DFT results

| crystal | symmetry | case | method | remark | result |
|---|---|---|---|---|---|
| Sr₃AlO | No. 221 | - | r²SCAN | - | a 5.167 Å; crystal density 3.682 g cm⁻³; mean distance to the closest neighbouring atom 2.797 Å; mean Al–neighbor distance (12 nearest neighbors) 3.653 Å |
| Nb₂W₂Mo₃ | No. 12 | - | r²SCAN | - | shortest nearest-neighbor distance 2.728 Å |
| LaScC | No. 59 | Y-on-La substitution, 1/12 substitution | r²SCAN | - | electronic DOS in a window of about ±0.4 eV centered on the Fermi energy 0.800 states/eV per atom |
| SrMgAgSn₂ | No. 119 | (100) surface plane, 13.8-Å-thick slab | BEEF-vdW | - | WF 3.73 eV |
| ScZr8 | - | (10-10) film, about 7 Å thick ({11-20} on the underlying hexagonal axes), with Ta for the outermost Zr | PBEsol | - | calculated bandgap energy 0.00 eV |
| orthorhombic CaVO3 | Pnma | Sc substituting for Ca, 1 in 8 | HSE06 | doubtful: the cells may be in different spin or electronic states, so their differences needn't come from the stated change | total magnetic moment per cell 9 μ_B |
| SnGe₄Si | No. 1 | Pb-on-Sn substitution (next to 2 Ge and 2 Si), 1/4 substitution | r²SCAN | - | a 4.098 Å; b-axis lattice constant 7.115 Å; c lattice constant 10.83 Å; average distance from the impurity site to the 4 nearest atoms 2.643 Å; volumetric strain based on volume per atom 0.755 % |
| SrCuNiP₂ | No. 119 | (100) surface plane, 6.0-Å-thick slab | r²SCAN | - | WF 3.56 eV |